DFT results

| Formula | Space group | Case | Method | Remark | Change in relaxed ideal work of fracture per W atom (energy at the new surface minus that in the bulk, negative if embrittling) [eV] | Relaxed (W<sub>sep</sub> − W<sub>sep</sub>,pure)/W<sub>sep</sub>,pure [%] |
|---|---|---|---|---|---|---|
| Ir | Fm-3m | decohesion at a (111) layer of tungsten atoms substituting for iridium, tungsten sheet concentration 3.91/nm², equivalent to 1 in every 4 primitive planar cells, neutral supercell, split at an interlayer distance of 2.22 Å | r2SCAN+rVV10 on r2SCAN geometries | the same calculation in r2SCAN missed its lab check | 0.43 | 4.5 |